Simulation summary

crystal & symmetry & method & remark & result \\
\hline
YPd₄CuZn₂ & R3̄m & r2SCAN meta-GGA & - & EFG tensor eigenvalue Vzz for Zn 3.89 ×10²¹ V/m²; (Vxx − Vyy)/Vzz at the Zn site 0.00; abs(CQ) for Zn 11.5 MHz; Zn NQR frequency ν_NQR (highest line) 3.45 MHz \\
Mg₂Rh₃Al & Cmmm & r2SCAN meta-GGA & - & shear modulus 84.2 GPa; Young's modulus E 213 GPa; ν 0.27; D_calc 7.52 g/cc; bulk modulus under hydrostatic loading 152 GPa; universal elastic anisotropy (AU) 0.04 \\
Am₂TiO₄ & I4/mmm & r2SCAN+U & - & R(450 nm) 17 %; R(550 nm) 11 %; R(633 nm) 20 %; R(650 nm) 25 % \\
Mn₄InC₂As & P6̄m2 & r2SCAN meta-GGA & - & unscreened plasma frequency 1.21 eV; vF,rms 1.98 ×10⁵ m/s; ρλ 74.2 ×10⁻¹⁶ Ω m²; min. plasma freq. 1.16 eV; maximum plasma energy ħω_p 1.31 eV; figure of merit ρλ along the optimal transport axis 73.7 ×10⁻¹⁶ Ω m² \\
VPdPt₂ & P4/mmm & r2SCAN meta-GGA & - & formation energy per atom -0.45 eV/atom \\
CaFeC & P4/nmm & r2SCAN+rVV10 & metallic, and in good metals electrons carry most of the heat & K/μ 1.59; compressional wave velocity 5.62 km/s; transverse elastic wave velocity vt 3.29 km/s; mean sound velocity vm 3.65 km/s; T_Debye 431 K; minimal lattice thermal conductivity (k_min) 1.1 W/(m K) \\
Y2CoIr3Si4 & P-4m2 & r2SCAN meta-GGA & - & L* value 77; a* (CIELAB colour) 1; CIELAB yellow-blue coordinate b* 6; CIELAB chroma 6 \\
HfNb3Fe8 & P3m1 & r2SCAN meta-GGA & - & average Bader volume of Hf 13.8 Å3; average Bader volume of Nb 15.3 Å3; average Bader volume of Fe 13.4 Å3 \\